Formula, Space group, System, Theory, Remark, Result
gas-phase ion-pair formation e⁻ + BH2Ph → BH2⁺ + Ph⁻ + e⁻, -, -, CCSD(T)//ωB97X-D3(BJ), not checked against measurements, thermochemical onset at 0 K 12.23 eV
a-HfO2 substrate with 6.7 OH per nm² after the Ru(DMBD)(CO)3 precursor has reacted to give surface-bound Ru(DMBD)(CO)2 and free CO, -, "reaction Ru(dmbd)(CO)2* + H2 → Ru(dmbd)(CO)(H2)* + CO, at a gas pressure of 10 Pa, in a 1.19 nm² simulation cell", transition-state theory on optB88-vdW//r2SCAN+rVV10, not checked against measurements; a higher saddle may lie on the way; one patch of a glass that a learned potential made; the ligand could probably leave far faster unaided; the precursor's own reaction is doubtful; the saddle covers only part of the step; with estimated vibrations, log10(k/s⁻¹) from the adsorbed state at 250 °C 0.0
bare NiAl(110) surface, -, "surface Al atom (bonded to 6 Ni and 3 Al, and to F of the adsorbate; 0.1 Å above the adsorbate-free surface's top heavy atom) beside reacted WF6 (split into F5W (on Al and Ni) and F (on Al)), at a coverage of 1.08/nm²", r2SCAN on r2SCAN+rVV10 geometries, other products may be lower, "net Bader charge of the aluminum atom in the ground state 1.87 e; Bader charge on Al in the core-hole state, including the charge of the hole 0.48 e"
S at the bcc Mo Σ13 (510)[001] symmetric tilt boundary, -, 1 solute atom per 0.76 nm², RPBE, only its sign in r2SCAN was checked against measurements, "change in ideal work of separation per segregant atom, Rice-Wang thermodynamic model, segregant at its most favourable site on either fracture surface (negative if embrittling) -2.07 eV"
interstitial O at the coincidence interface of B20 CoSi(001) with Ru(0001), -, "A = 0.96 nm² per solute, coincidence lattice of 5:15 surface meshes, azimuthal rotation 11.6°, Ru strained by 2.5% and -1.4%", r²SCAN, "not checked against measurements; an idealized interface, with no sites tried inside the Ru; may not be fully relaxed; the host has moments that may be an artifact; the interface was relaxed in a higher electronic state; the conductor would break within itself first", surface segregation energy of an interstitial solute from bulk CoSi onto the CoSi fracture surface (< 0 when bound) -4.10 eV
"HCOOH on (1×1)-H/Ru(0001), H at fcc sites", -, "non-dissociative adsorption, θ = 0.99 nm⁻²", r2SCAN+rVV10, -, smallest interatomic distance between non-bonded adsorbate O and surface Ru atoms 3.27 Å; largest adsorption-induced change in C-O bond length -0.010 Å; largest adsorption-induced change in O-H bond length 0.006 Å; largest adsorption-induced change in C-H bond length 0.001 Å
YAl3N4, Cm, "Hf on Y's site, an ordered alloy", HSE06 + a hydrogenic model with r2SCAN's band mass, "spin-orbit coupling matters here, and is left out; less sure for a partly filled d or f shell; the host's gap may be too narrow; this method missed its lab check", (+/0) donor level above the valence band 3.70 eV; donor ionization energy (+/0) 0.04 eV
bare TiN(100) surface, -, "N atom (bonded to 2 C and Zr) of intact adsorbed Zr(NMe2)4, at a coverage of 0.86/nm²", PBEsol ΔSCF on r2SCAN+rVV10 geometries, "not checked against measurements; the hole is probably overscreened in this small cell; a charge-transfer final state, so the main line may lie higher", "N 1s core-level shift (CLS) referenced to N bonded to 2 C and Zr in a free Zr(NMe2)4 molecule, with the adsorbate-free substrate's work function added -1.38 eV"
bare Ta(110), -, "ordered monolayer of the phosphonic acid C6H7O3P (R-PO(OH)2 → RPO3H* + ½ H2, R = phenyl), 4.35 molecules per nm², 2 per cell", rev-vdW-DF2, this kind of calculation missed its lab check, "d_SAM (top uncoated-surface atom to top adsorbate atom, excl. H) 7.4 Å"
CH3F adsorbate on the Ni/Si-terminated NiSi(111) facet, -, -, detailed balance with unit sticking on optB88-vdW//rev-vdW-DF2, the same calculation in rev-vdW-DF2 missed its lab check on binding energies, log10 of the rate constant for desorption in s⁻¹ at 200 °C 11.5; log10 of the rate constant for desorption in s⁻¹ at 300 °C 11.8; log10 of the rate constant for desorption in s⁻¹ at 400 °C 12.0
SiO2 layer on Si0.75Ge0.25(001) strained to match silicon in-plane, -, "Si dangling bond (backed by two Si and one Ge, a centre of the Pb family) near the interface, 0.9 Å into the Si0.75Ge0.25 from interface 1, total charge +1, reaction: Si-H → bare Si + H in a nearby bond", HSE06 + transition-state theory with a kT/h prefactor, "one path at one site in one model; more than one step, with one saddle converged; the products have a lower arrangement; this method missed its lab check", base-10 logarithm of the reverse rate constant (s⁻¹) including zero-point energy at 125 °C 5.3; base-10 logarithm of the reverse rate constant (s⁻¹) including zero-point energy at 400 °C 8.6
Mo self-diffusion along the coincidence interface of Mo(110) with bcc Ta(110), -, "9:8 coincidence cell, rotation angle 19.5°, Ta strained by 1.1% and 1.1%", GGA-PBEsol, "the same calculation in r2SCAN missed its lab check; an idealized interface; metastable, as the host can rebuild around the defect; an atom of the conductor has entered the other material", E_f(V_Mo) 1.97 eV
"O-covered RuAl(110) at a coverage of 16.0 O atoms/nm², starting from the clean surface", -, "reaction 1/2 O2(g) → O(surface), 1.00 nm² slab cell", rev-vdW-DF2//r2SCAN+rVV10, "r2SCAN+rVV10 missed its lab check; a rebuilt layer, which a real surface needn't reach; r2SCAN+rVV10's magnetism here may be an artefact", "cumulative average reaction energy up to this coverage, starting from zero -3.88 eV; average reaction energy from 12.0 per nm² to this coverage -4.84 eV"
[1-10](331) symmetrical tilt boundary in rutile-type SnO2, -, -, HSE, not checked against measurements; a lower structure may exist, work of separation into two free surfaces 1.55 J m⁻²
amorphous In-Ga-Zn oxide (In:Ga:Zn = 3:1:1), -, "In atom (with a share of the trapped electrons; neighbours O at 2.15, 2.21, 2.27 and 2.28 Å; nearest metal In at 2.80 Å; 1.74 Å from the defect) at an O vacancy (charge 0; the missing O was bonded to 3 In; nearest metals In at 1.7 Å, In at 2.0 Å, In at 2.6 Å, Zn at 3.3 Å and In at 3.6 Å)", LAK ΔSCF on r2SCAN geometries, not checked against measurements; a learned potential made the glass, indium 3d core-level binding energy minus its mean value in the film without defects -0.25 eV
"In-Ga-Zn oxide (amorphous, 1:2:1 metal atomic ratio)", -, "O atom (neighbours Ga at 1.85 Å (which has 4 O), Ga at 1.86 Å (3 O), Zn at 2.02 Å (4 O); 3.07 Å from the defect) at an O vacancy (charge +1; the missing O was bonded to 3 Ga; nearest metals Ga at 1.7 Å, Ga at 2.7 Å, Ga at 3.2 Å, Zn at 3.3 Å and Zn at 3.4 Å)", LAK on r2SCAN geometries, a learned potential made the glass; this form is never the stable one in HSE06, atomic s spin population ρs in the PAW sphere 0.007 electrons; l = 1 projected spin population in the atom's PAW augmentation sphere 0.069 electrons
amorphous InGaZnO4 with a low mass density of 5.24 g cm⁻³, -, "Zn atom (bonded to 3 O; to 4 O without the defect; 2.92 Å from the defect) at an O vacancy holding one H (charge +1; as H on metal; the missing O was bonded to 1 In and 2 Zn; nearest metals Zn at 1.8 Å, In at 2.2 Å, Zn at 2.9 Å, Ga at 3.1 Å and Ga at 3.2 Å)", LAK on r2SCAN geometries, such values missed their lab check; a learned potential made the glass, zinc-67 quadrupolar coupling C_Q 53.8 MHz
gaseous SnH3Me, -, name: trihydrido(methyl)tin, ωB97X-D3(BJ), -, charge on the Sn atom from Hirshfeld population analysis (HPA) 0.39 e; net Hirshfeld charge on each monatomic H ligand of the central Sn -0.09 e; Hirshfeld fragment charge of the CH3 ligand -0.11 e
the aqueous cleavage of the Si-Ge bond of SiH2(GeH3)-GeH3 (a cluster model of SiGe) by water (helped by NH3), -, "3 further explicit waters, etchant at 1 mol/L, direct path with no adduct", ωB97M-V/SMD//B3LYP-D4, this method missed its lab check, "Gibbs energy change ΔG for forming the prereaction complex from the separated reactants at 25 °C 28.7 kJ/mol; free energy of activation for the first step (Si–O bond formation with Si–Ge bond scission and H transfer) measured from the separated reactants at 25 °C 78.0 kJ/mol; G(intermediate) − G(separated reactants) at 25 °C (bond broken, new group on the center) 47.2 kJ/mol; G(TS2) − G(separated reactants) for H transfer at 25 °C 58.5 kJ/mol; free energy of the product complex with respect to the isolated reactants at 25 °C -27.6 kJ/mol"
an adlayer of atomic P on Ni(111), -, 0.85 nm² cell, rev-vdW-DF2, -, "work function at a coverage of 16.5 per nm² 4.86 eV; mean Bader partial charge summed over each adsorbate, at 16.5 adsorbates per square nanometer -0.03 e; work function at a coverage of 18.9 per nm² 4.68 eV; mean Bader partial charge summed over each adsorbate, at 18.9 adsorbates per square nanometer -0.02 e"
rutile-structured TiO2 with 2 indium substituted for titanium and 2 interstitially incorporated hydrogen per 8 formula units, -, "lowest arrangement found, stress-free, space group Ima2, the ideal rutile cell's axes a ≤ b", LDA, the same calculation in PBEsol on the r2SCAN+rVV10 structure missed its lab check, "clamped-ion permittivity ε∞,a 5.97; high-frequency dielectric constant along b 5.97; c-axis electronic dielectric constant 6.47"
the reaction Ir(CO)* → Ir* + CO* on Ir(111), -, -, harmonic transition-state theory on rev-vdW-DF2, this method missed its lab check on barriers, "log₁₀ of the forward rate constant kf (s⁻¹) at 200 °C 7.4; log₁₀ of the forward rate constant kf (s⁻¹) at 300 °C 8.2; log₁₀ of the forward rate constant kf (s⁻¹) at 400 °C 8.8; common logarithm of the rate constant of the back reaction in s⁻¹ per site, at 300 °C and unit coverages 9.5"
Pd2Al, Pnma, -, rev-vdW-DF2, -, closest Al–Al separation 3.391 Å; minimum Al-Pd distance 2.556 Å; closest Pd–Pd separation 2.792 Å
"atomic H adsorbed on Si(100)-(2×1), with one OH and one H on each dimer, and every OH on the same side of the row", -, surface coverage 0.85 /nm², r2SCAN+rVV10, a bond of the surface opens; some Bader basins are ill defined, net QTAIM charge of the adsorbate -0.67 e